Computed values

We ran LAK + defect scattering theory on platinum on the aluminum site (PtAl) in cubic PtAl2 (space group Fm-3m, #225) (remark: not checked against measurements; spin-orbit coupling would change it) and found that its dρ_0/dc (c → 0) is 7.94 μΩ cm per at.%.